Within r2SCAN+D3(BJ), ZrHfBr5Cl in No. 8 is found to have an E_form of -1.81 eV per atom.
ordered Ta0.5Nb0.5Pt in No. 12 was studied in AM05 (remark: doubtful: it includes the strain energy of another functional's geometry), where its E_form equals -0.64 eV per atom.
Within rVV10, zirconium molybdenum selenide (ZrMoSe4) in No. 59 is found to have an E_form of -0.79 eV per atom.
Within PET-OMat-S (machine-learned potential), scandium indium gallium nitride (ScIn3GaN5) in No. 160 is found to have an E_form of -0.37 eV per atom.